F₄O₂Rb₂Te (I4/m) / DFT-HSE06 / single-crystal elastic constant C33 25.45 GPa / single-crystal elastic constant C44 6.24 GPa / polycrystalline Poisson's ratio ν (Hill average) 0.291 / longitudinal wave velocity of the polycrystalline aggregate 2.338 km s⁻¹ / aggregate shear-wave velocity V_S 1.270 km s⁻¹ / elastic Debye temperature θ_D 155.3 K
AgAuBr₆Na₈ (Immm) / DFT-PBEsol / E_f -1.19 eV per atom
Ag₂P₄Pb₃Zn₂ (P3̄m1) / PET-OMat-S (machine-learned potential) / G_H 20.37 GPa / VRH Young's modulus 54.79 GPa / single-crystal elastic constant C11 95.26 GPa / single-crystal elastic constant C12 48.28 GPa / single-crystal elastic constant C13 45.78 GPa / single-crystal elastic constant C33 67.83 GPa
CaCoGe (Pnma), at 6 GPa / DFT-r2SCAN / aggregate shear-wave velocity V_S 3.101 km s⁻¹ / elastic Debye temperature θ_D 406.3 K
IrLiNbTl (F4̄3m) / MVS / effective mass of electrons 0.38 mₑ
AsBiS₃ (R3m) / rVV10 / calculated direct gap E_g,dir 0.597 eV
CuHfSi (P6₃/mmc) / DFT-PBEsol / average DOS within approximately ±0.2 eV of the Fermi level 0.345 states/eV per atom
tetragonal BMo₂ (I4/mcm), +1% strain applied along the [001] axis / DFT-HSE06 / average DOS within approximately ±0.2 eV of the Fermi level 0.466 states/eV per atom
CeRhNiSnSb (P4/nmm) / PBEsol+SOC (remark: doubtful: the average over energy may be far from the value at the Fermi level itself, and can even change the other way) / average DOS within approximately ±0.2 eV of the Fermi level 2.254 states/eV per atom
TiMo3 (Fm-3m), +3% biaxial strain in the (111) plane, other dimensions held / vdW-DF / average DOS within approximately ±0.2 eV of the Fermi level 0.861 states/eV per atom / avg. Fermi velocity v_F 5.284 10⁵ m/s
MnAlO3 (R-3) / SevenNet-0 (machine-learned potential) (remark: not the ground state) / lowest q = 0 optical phonon frequency ν_opt (minus sign if imaginary) -156.2 cm^-1
Ag₃Se₄Te (Cmmm), +1% strain applied along the [001] axis / DFT-PBEsol (remark: doubtful) / average DOS within approximately ±0.4 eV of the Fermi level 0.432 states/eV per atom